Simulation summary

monoclinic HfO2 (P21/c), Al on the Hf site adjacent to W on the Hf site, charge 0, spin 1/2, about C1 symmetry, nucleus: O with 1 W at 1.93 Å and 2 Hf at 2.16 Å, 1.93 Å from the atom with the most spin
functional: r²SCAN on HSE06 geometries
remark: in a test radical the isotropic part was over 25% off the all-electron value
¹⁷O isotropic hyperfine coupling constant: -0.87 MHz
anisotropic part b of the ¹⁷O hyperfine interaction (A∥ = a_iso + 2b): -5.51 MHz

wurtzite BeO (P63mc), interstitial H, net spin 0 μB at charge +1 and 1 μB at charge 0, in a metastable form at charge +1
functional: DFT (r2SCAN)
remark: one charge is never the lowest (negative U); one vibration describes it poorly; such values missed their lab check
Huang–Rhys S of the final charge state +1 after a vertical transition at the geometry of charge state 0: 19
effective phonon frequency ħΩ for charge state +1 in the +1/0 configuration coordinate diagram: 204 meV
effective phonon frequency ħΩ for charge state 0 in the +1/0 configuration coordinate diagram: 106 meV
luminescence band width at 0 K for capture of a hole by the defect with charge 0: 0.73 eV

a-InGaZnO (In:Ga:Zn = 2:1:3), Zn atom (bonded to 4 O; 3.56 Å from the defect) at interstitial H (charge +1; as a hydroxyl; nearest metals Ga at 2.4 Å, Zn at 2.6 Å, Zn at 2.7 Å, In at 2.7 Å and Ga at 3.0 Å)
functional: HSE06 on r²SCAN geometries
remark: such values missed their lab check; a learned potential made the glass
⁶⁷Zn C_Q: 21.6 MHz

hydroxylated anatase TiO2(001), with 4.7 terminal OH per nm², adsorbed product of the step O-H* + SiH3(NiPr2) → O-SiH3* + HNiPr2, coverage 0.78 per nm²
functional: r²SCAN on r²SCAN+rVV10 geometries
remark: the real surface's full reconstruction is left out; the product may have lower forms
ΔVL on adsorption with respect to the adsorbate-free substrate: 0.02 eV